crystal, symmetry, case, method, calculated band gap [eV]
Fe2Co2Pd3, R3m, "ε_biax = +2.4% in the (0001) plane, all other strains zero", DFT-r2SCAN, 0.00